Calculated properties

* HfRhAgSn [F-43m]: HISS calculated energy band gap 0.00 eV
* V$_{2}$CuScO$_{7}$ [C2]: HSE calculated energy band gap 2.23 eV
* LiTiPO [Pmma]: GGA-PBEsol calculated energy band gap 0.00 eV
* PbHg2SeTe2 [P3m1], on the lattice of PbCd2SeTe2: HLE17 calculated energy band gap 0.33 eV
* Pd$_{4}$Ge [P4/nbm]: HSEsol calculated energy band gap 0.00 eV
* HfRh4In2Si [P4/mmm]: r2SCAN+SOC calculated energy band gap 0.00 eV
* sulvanite-type copper vanadium selenide, initial space group Cmm2: r²SCAN calculated energy band gap 1.00 eV
* Li$_{2}$BrI [P4/mmm]: PBEsol+D3 calculated energy band gap 4.59 eV